| crystal | system | method | remark | momentum transfer cross-section σ_mt at a collision energy of 100 eV [Å²] | momentum transfer cross-section σ_mt at a collision energy of 300 eV [Å²] | momentum transfer cross-section σ_mt at a collision energy of 1000 eV [Å²] | momentum transfer cross-section σ_mt at a collision energy of 3000 eV [Å²] |
|---|---|---|---|---|---|---|---|
| Os + Hg system (two neutral atoms in free space) | lowest electronic state found, classical scattering by the repulsive part of the potential, by centre-of-mass energy | scalar-relativistic PBE0 | not checked against measurements | 5.81 | 3.83 | 2.28 | 1.34 |